Computed values

1. amorphous-phase As2Se3, reaction As-Se + H2O → As-OH + H-Se of one molecule with one As-Se bond, post-reaction structure for one scissile bond (2.52 Å, chosen for a low TS), attacked As center bound to 3 Se, leaving-group Se to 2 As at 87° to the scissile bond: r²SCAN+rVV10 (remark: a learned potential made the glass) attacked-As Bader charge 1.00 e, Bader charge q(Se) of the leaving atom -0.18 e, Bader charge of the molecule-derived O -1.20 e, net Bader charge on the transferring H -0.01 e